Calculated properties

1. CaHfBr6 in P-31m: DFT (r2SCAN) formation energy per atom -1.84 eV per atom
2. rhodium in Pm3̄m: DFT (r2SCAN) formation energy per atom 0.80 eV per atom
3. CaCdSe₂ in Pmn2₁: r²SCAN+rVV10 formation energy per atom -1.34 eV per atom
4. LaSc₃S₆ in P2₁/m: r²SCAN+rVV10 formation energy per atom -2.29 eV per atom
5. V₁₂Ge₃Sb in Pmmm: DFT (r2SCAN) formation energy per atom -0.35 eV per atom
6. Fe₇Ge in Fm3̄m: DFT (r2SCAN) formation energy per atom 0.03 eV per atom
7. kesterite Ag₂ZnSiSe₄: hybrid DFT (HSE06) formation energy per atom -0.51 eV per atom
8. Ti6Ge3As2 in Ibam: DFT (r2SCAN) formation energy per atom -0.81 eV per atom